DFT results

When La2Pd3Ga2 (Cmcm) is calculated with DFT-r2SCAN (remark: metallic, and in good metals electrons carry most of the heat), the bulk modulus divided by modulus of rigidity is 5.86, the vl is 3.72 km s⁻¹, the shear wave velocity is 1.39 km s⁻¹, the Debye sound velocity vD is 1.57 km s⁻¹, the θD is 169 K and the minimum lattice contribution to the thermal conductivity is 0.47 W/(m K).
When the cesium palladium iridium oxide Cs₂PdIrO₆ (P-3m1, no. 164) is calculated with DFT-HSE06, the computed minimum direct energy gap is 2.15 eV.
When the strontium calcium cobalt nitride SrCaCoN₂ (C2/m, no. 12) is calculated with r2SCAN shifted to the HSE06 gap, the n(0) is 2.51, the optical permittivity ε_opt is 6.31, the refractive index n (λ = 589 nm) is 2.86, the zero-frequency electronic birefringence Δn(0) is 0.500, the birefringence Δn at 589 nm is 0.737 and the lowest photon energy with direct absorption coefficient α_dir ≥ 1 μm⁻¹ is 2.20 eV.
When the magnesium indium vanadium fluoride MgIn₂VF₆ (Fm-3m, no. 225) is calculated with r2SCAN+U, the energy above the convex hull is 76 meV atom⁻¹ and the calculated density is 4.95 g cm⁻³.
When the lithium barium neptunium oxide Li₂Ba₃NpO₆ (C2/m, no. 12) is calculated with DFT-r2SCAN, the magnetization M is 0.0 μ_B/atom.
We ran DFT-r2SCAN on Ba(BrO₃)₂ (Fdd2, no. 43) and found that its average Bader volume of Ba is 24.1 Å³, its average Bader volume of Br is 16.6 Å³ and its average Bader volume of O is 17.5 Å³.
When La3Zn2 (I4/mmm) is calculated with DFT-r2SCAN, the formation enthalpy is -0.3 eV per atom.
We ran r2SCAN+rVV10 on CuSnH₂F₈ (P-1, no. 2) and found that its computed Eg is 1.7 eV.